Simulation summary

Formula	Space group	Functional	Theoretical E_gap [eV]
orthorhombic LiAuCm4O8	Cmmm	HSE06	2.67